Computed values

Tl2AgIrCl6 (space group P-3m1); PBEsol; elastic Debye temperature 104.5 K
ordered ZrSe0.5S0.5 (space group Imma); r2SCAN (remark: without LO-TO splitting); top optical phonon 289 cm-1
TiVGe (space group P4/nmm), under +3.6% shear between [001] and [110]; r2SCAN; mean distance to the nearest neighbour 2.556 Å; shortest distance from V to its first shell of neighbours 2.510 Å; longest distance from V to its first shell of neighbours 2.596 Å
CoAl3 (space group P4/mmm); WC; density of states within about 0.2 eV of the Fermi level 0.457 states/eV per atom; mean Fermi velocity 5.784 10⁵ m/s
VMnGa2 (space group F-43m); rSCAN (remark: doubtful: a missing or small moment may come from starting with too little spin, or none); density of states within about 0.2 eV of the Fermi level 0.155 states/eV per atom
Pd4Ge (space group P2/m); rev-vdW-DF2; computed band gap 0.00 eV
CaLa2ZrO6 (space group R3); EV93; mean electronic relative permittivity 4.372; long-wavelength refractive index (mean over directions) 2.091; birefringence (extraordinary less ordinary index) -0.070
AlB5N6 (space group P3m1), +1.5% biaxial strain in the (0001) plane; PET-OMAD-S (machine-learned potential); energy relative to the unstrained cell 7.569 meV/atom; mean in-plane stress, positive in tension 11.84 GPa
ordered ZrSe1.5Te0.5 (space group P3m1); rVV10; energy of formation -1.19 eV/atom
TiNi2Cu (space group I-4m2); HSE06; density of states within about 0.2 eV of the Fermi level 0.265 states/eV per atom; mean Fermi velocity 5.882 10⁵ m/s
CdMg2STe2 (space group C222); PBEsol; mean electron mass 0.12 m_e
Zn2Sn (space group Fm-3m); WC; energy of formation 0.30 eV/atom